Compound  Space group  Case  Method  Result
Sn₂Co₃Cr₂  R3m, rhombohedral  -  PBEsol+DMFT  largest persistent d-electron local moment in the paramagnet 3.308 μ_B; maximum equal-time d-shell moment 3.609 μ_B
BC₂V₆  R-3, rhombohedral  (0001) in-plane biaxial strain of +0.5%  PBEsol+DMFT  largest persistent d-electron local moment in the paramagnet 0.147 μ_B; maximum equal-time d-shell moment 1.777 μ_B; mass enhancement factor 1.189
AlCr₂TiC₂  P6₃/mmc, hexagonal  [11-20], [0001] shear strain component = +3.38%  PBEsol+DMFT  largest persistent d-electron local moment in the paramagnet 0.564 μ_B; maximum equal-time d-shell moment 1.983 μ_B; mass enhancement factor 1.534
Cu4O3  I41/amd  -0.75% uniaxial strain along [100]  PBEsol+DMFT  largest persistent d-electron local moment in the paramagnet 0.841 μ_B; maximum equal-time d-shell moment 0.945 μ_B
Ir3Co4  R3m  +1% uniaxial strain along [1-100]  PBEsol+DMFT  largest persistent d-electron local moment in the paramagnet 0.919 μ_B; maximum equal-time d-shell moment 1.666 μ_B; mass enhancement factor 2.012
Mo2Ag3Co3  Amm2  -  PBEsol+DMFT  largest persistent d-electron local moment in the paramagnet 0.378 μ_B; maximum equal-time d-shell moment 1.879 μ_B; mass enhancement factor 1.440
CoErC  P4₂/mmc, tetragonal  uniaxial [100] strain of +1.6%, laterally clamped  PBEsol+DMFT  largest persistent d-electron local moment in the paramagnet 0.664 μ_B; maximum equal-time d-shell moment 1.556 μ_B; mass enhancement factor 2.186
Hf2CoAl3  P63/mmc  -  PBEsol+DMFT  largest persistent d-electron local moment in the paramagnet 0.450 μ_B; maximum equal-time d-shell moment 1.474 μ_B; mass enhancement factor 1.245
HgMn₄O₅  I4/m, tetragonal  constrained to the Cd₄HgO₅ lattice  PBEsol+DMFT  largest persistent d-electron local moment in the paramagnet 4.750 μ_B; maximum equal-time d-shell moment 4.779 μ_B
MgIrRhAl  F-43m  +1% biaxial strain in the (001) plane  PBEsol+DMFT  largest persistent d-electron local moment in the paramagnet 0.017 μ_B; maximum equal-time d-shell moment 1.079 μ_B; mass enhancement factor 1.040
NbHf₃CN₃  Amm2, orthorhombic  -  PBEsol+DMFT  largest persistent d-electron local moment in the paramagnet 0.157 μ_B; maximum equal-time d-shell moment 1.631 μ_B; mass enhancement factor 1.072
SnCuNi₂  P4/mmm, tetragonal  -  PBEsol+DMFT  largest persistent d-electron local moment in the paramagnet 0.065 μ_B; maximum equal-time d-shell moment 0.964 μ_B; mass enhancement factor 1.324
TaRh2  Cmcm  -  PBEsol+DMFT  largest persistent d-electron local moment in the paramagnet 0.064 μ_B; maximum equal-time d-shell moment 1.257 μ_B; mass enhancement factor 1.077
GaCo₆Fe₅  Immm, orthorhombic  -  PBEsol+DMFT  largest persistent d-electron local moment in the paramagnet 2.429 μ_B; maximum equal-time d-shell moment 2.684 μ_B
VSnS₄  R3m, rhombohedral  -  PBEsol+DMFT  largest persistent d-electron local moment in the paramagnet 0.665 μ_B; maximum equal-time d-shell moment 1.878 μ_B; mass enhancement factor 1.598
CrZr₄N₅  R-3m, rhombohedral  -  PBEsol+DMFT  largest persistent d-electron local moment in the paramagnet 2.422 μ_B; maximum equal-time d-shell moment 2.760 μ_B
GaNi₂Co  P4/mmm, tetragonal  -  PBEsol+DMFT  largest persistent d-electron local moment in the paramagnet 1.164 μ_B; maximum equal-time d-shell moment 1.666 μ_B; mass enhancement factor 3.043
SnMo₂S₂Se₄  P3m1, trigonal  -  PBEsol+DMFT  largest persistent d-electron local moment in the paramagnet 0.042 μ_B; maximum equal-time d-shell moment 1.788 μ_B; mass enhancement factor 1.049
Al₂Ti  I4₁/amd, tetragonal  -  PBEsol+DMFT  largest persistent d-electron local moment in the paramagnet 0.110 μ_B; maximum equal-time d-shell moment 1.651 μ_B; mass enhancement factor 1.147
PbCuMn₂  F-43m, cubic  -  PBEsol+DMFT  largest persistent d-electron local moment in the paramagnet 3.513 μ_B; maximum equal-time d-shell moment 3.652 μ_B
TiWSi₂C₄  P3m1, trigonal  P3m1 site ordering, fraction of unlike pairs = 30%  PBEsol+DMFT  largest persistent d-electron local moment in the paramagnet 0.094 μ_B; maximum equal-time d-shell moment 1.477 μ_B; mass enhancement factor 1.022
CuCoCa₂N₂  Pmmm, orthorhombic  -  PBEsol+DMFT  largest persistent d-electron local moment in the paramagnet 1.659 μ_B; maximum equal-time d-shell moment 1.921 μ_B
Fe₅Ge  P-3m1, trigonal  -  PBEsol+DMFT  largest persistent d-electron local moment in the paramagnet 2.265 μ_B; maximum equal-time d-shell moment 2.567 μ_B
Al₂InCr  I4/mmm, tetragonal  -  PBEsol+DMFT  largest persistent d-electron local moment in the paramagnet 2.008 μ_B; maximum equal-time d-shell moment 2.712 μ_B